Calculated properties

r²SCAN+rVV10 run on Fm-3m CaTe(100) on Fm-3m BaTe(100) finished: interface separation energy = 0.341 J/m2, d_min (film–substrate) = 3.53 angstrom, interfacial dipole energy = 0.224 eV
r²SCAN+rVV10 run on Fm-3m Na2O(111) on Fm-3m MgSe(100) finished: interface separation energy = 0.264 J/m2, d_min (film–substrate) = 3.02 angstrom, interfacial dipole energy = -0.349 eV
r²SCAN+rVV10 run on P-3m1 AgScSe2(10-14) on Amm2 SrNb6O16(010) finished: interface separation energy = 0.946 J/m2, d_min (film–substrate) = 1.99 angstrom, interfacial dipole energy = -0.243 eV
r²SCAN+rVV10 run on tetragonal Sn(100)/monoclinic Ta2Te3(20-1) finished: interface separation energy = 0.431 J/m2, d_min (film–substrate) = 3.15 angstrom, contact potential difference Φ(Sn) − Φ(Ta2Te3) = -0.678 eV
r²SCAN+rVV10 run on orthorhombic PtSi(101)/orthorhombic PbBr2(001) (remark: this method failed a lab check: work of separation) finished: interface separation energy = 0.668 J/m2
r²SCAN+rVV10 run on L12 ThRh3(110)/tetragonal CuAlS2(101) (remark: this method failed a lab check: work of separation) finished: interface separation energy = 2.22 J/m2
r²SCAN+rVV10 run on hexagonal Pt2B(10-10)/hexagonal Ru(10-10), coincidence cell 3 finished: interface separation energy = 4.37 J/m2, d_min (film–substrate) = 2.07 angstrom, contact potential difference Φ(Pt2B) − Φ(Ru) = 0.640 eV
r²SCAN+rVV10 run on 3C-Ag(111)/C49 HfGe2(021) finished: interface separation energy = 1.74 J/m2, d_min (film–substrate) = 2.52 angstrom, contact potential difference Φ(Ag) − Φ(HfGe2) = -0.124 eV
r²SCAN+rVV10 run on β-Ta2N(0001)/hexagonal WS2(0001) (remark: this method failed a lab check: work of separation) finished: interface separation energy = 2.45 J/m2
r²SCAN+rVV10 run on P-3m1 CaZn2P2(10-11) on R-3m KHoS2(10-11), fit 2 finished: interface separation energy = 0.676 J/m2, d_min (film–substrate) = 2.72 angstrom, interfacial dipole energy = 0.657 eV
r²SCAN+rVV10 run on cubic antiperovskite K3OI(100)/trigonal Ge2As2Te5(0001) finished: interface separation energy = 0.546 J/m2, d_min (film–substrate) = 2.05 angstrom, interfacial dipole energy = -2.00 eV
r²SCAN+rVV10 run on hexagonal VB2(10-12)/cubic LaSn3(100) finished: interface separation energy = 2.65 J/m2, d_min (film–substrate) = 2.52 angstrom, contact potential difference Φ(VB2) − Φ(LaSn3) = -0.610 eV